First-principles data

1. Si(111) with a full monolayer of H in on-top sites, band of the C-C stretch of CH3 bonded to C (mixed with the N-C stretch of CH2 bonded to C and N; the lower in wavenumber of 2 such; 3 modes per cell) at the reacting site after the step Si-H* + Hf(NEtMe)4 → Si-Hf(NEtMe)3* + HNEtMe, slab model with a cell area of 1.2 nm²: r2SCAN+rVV10 (remark: the product may have lower forms) intensity-weighted average harmonic wavenumber 894 1/cm, harmonic wavenumber after deuteration (H → D) 739 1/cm
2. α-In2Se3-type Ga2SSe2 monolayer ordered S-Ga-Se-Ga-Se upward, reversed form, fourfold metal above, in the cell of the polar form with fourfold metal below: r2SCAN+rVV10 (remark: not checked against measurements) d_Ga–S for Ga with CN = 6 2.41 Å, d_Ga–Se for Ga with CN = 6 2.69 Å, distance from 4-fold coordinated gallium to the nearest selenium atom 2.32 Å, d_max(Ga–Se) for 4-coordinated Ga 2.44 Å
3. InGaZnO4 (amorphous), O atom (bonded to 2 In and 1 Ga; 2.58 Å from the defect) at interstitial H (charge +1; as a hydroxyl; nearest metals In at 2.5 Å, Zn at 2.5 Å, Zn at 2.5 Å, Ga at 2.8 Å and Zn at 3.1 Å): HSE06 on r2SCAN geometries (remark: such values missed their lab check; a learned potential made the glass) C_Q(¹⁷O) 3.71 MHz
4. W (wolfram) (#229), Ca diffusion by exchange with a vacancy, W-site substitutional–vacancy pair, vacancy also on the W site: optB86b-vdW on r2SCAN geometries (remark: not checked against measurements) migration barrier in all three dimensions 1.88 eV, maximum saddle-point energy of the dopant-moving jumps, with the lowest dopant–vacancy pair as zero 0.40 eV, binding energy of the solute–vacancy pair (positive values mean binding) 0.45 eV
5. acid hydrolysis with H3O⁺ of the Si–H bond of Si(SiH3)2(OH)–H, a Si cluster model, in water, 3 additional explicit water molecules, 1 M etchant, direct pathway without adduct formation: PBE0-D3(BJ)/SMD//B3LYP-D4 (remark: this method missed its lab check; probably too high, as the hydronium must stay beside the bond) Gibbs free energy of association of the separated reactants into the reactant complex at 25 °C 23.7 kJ mol⁻¹, Gibbs free energy of activation for Si–O bond formation, Si–H bond cleavage and 2 H transfers at 25 °C relative to the separated reactants 108.3 kJ mol⁻¹, ΔG(separated reactants → product complex) at 25 °C -31.1 kJ mol⁻¹
6. GaN with Si3N4 films on its polar faces, N atom (bonded to 1 N at 1.61 Å and 3 Si at 1.74 to 1.99 Å; 1.6 Å from the defect's centre; 4.7 Å into the amorphous Si3N4 from the interface at the Ga face (0001) of GaN) at an N dangling bond (backed by two Si) (charge +1; 3.6 Å into the amorphous Si3N4 from the interface at the Ga face (0001) of GaN) in a stack: HSE06 (remark: one small model of the interface) ground-state intrinsic atomic orbital (IAO) charge on the nitrogen atom -0.65 e
7. reaction 1/2 [RhCl(PF3)2]2(g) + 1/2 chd(g) → Rh(s) + 1/2 C6H6(g) + 2 PF3(g) + HCl(g), chd: 1,3-cyclohexadiene: ωB97M(2) with measured sublimation enthalpies (remark: the same calculation in ωB97M-V missed its lab check) ΔH(298 K) of reaction 1.05 eV
8. HCl-mediated oxidation of the Si-H linkage of cluster SiH(GeH3)2-H (SiGe model) by H2O2 in H2O, concerted oxidation pathway, 3 extra explicit waters, 1 mol L⁻¹ pre-associated etchant: r2SCAN-D4/SMD//B3LYP-D4 (remark: this method missed its lab check) Gibbs free energy of activation ΔG‡ at 25 °C for the greatest climb from the reactants or any previously reached minimum 86.5 kJ mol⁻¹, log₁₀(k_TST/s⁻¹) per bond (25 °C, [preassociated etchant] = 1 M) -2.4
9. surface-hydroxylated m-HfO2(001) (7.6 OH_br/nm²), C atom (bonded to 3 H and O) of intact adsorbed MeOH, areal coverage of 0.95 per square nanometer: r2SCAN+rVV10 C–H bond length 1.09 Å, C–O bond length 1.44 Å, height h above the top non-H atom of the adsorbate-free slab 2.1 Å
10. alpha-quartz SiO2 (P3221), Hf on Si's site next to interstitial F, net spin 0 μB at charge +1 and 1 μB at charge 0, in a metastable form at charge +1: HSE06 (remark: the same atoms are lower as another defect; one vibration describes it poorly; such barriers missed their lab check, and real ones can be far lower) classical hole capture barrier at charge 0 from the configuration coordinate diagram 0.67 eV
11. CH3OH* → CH2OH* + H* step on ruthenium(0001) carrying 3.1 preadsorbed N,N'-dimethylacetamidinate (Me-amd) ligands per nm², 1.59 nm² cell, Me-amd: N,N'-dimethylacetamidinate: harmonic transition-state theory on RPBE//rev-vdW-DF2 (remark: the reactant is unbound in this method, so this means little) log10 k_fwd (s⁻¹) at 200 °C -7.9, log10 k_fwd (s⁻¹) at 300 °C -4.7, log10 k_fwd (s⁻¹) at 400 °C -2.5
12. bare tetragonal SrTiO3(001), TiO2-ended, ordered monolayer of the carboxylic acid C13H26O2 (R-COOH → RCOO* + H*, R = dodecyl, H* on a surface anion), 1-molecule cell, 3.3 molecules/nm²: rev-vdW-DF2 (remark: this kind of calculation missed its lab check; such changes were mostly too negative) vacuum level shift ΔE_vac on coating, excluding band bending -0.95 eV